First-principles data

Compound; Space group; Functional; Volume [Å³/atom]
LaSiO; R-3m; LDA; 19.3